Computed values

| crystal | symmetry | functional | result |
|---|---|---|---|
| monoclinic Ag2Hg4Cd2In2TeS9 | C2 | r2SCAN | ε_elec from r2SCAN 8.22 |
| tetragonal Ra3Pb2O3 | P4/nmm | r2SCAN+rVV10 | E_form -1.9 eV per atom |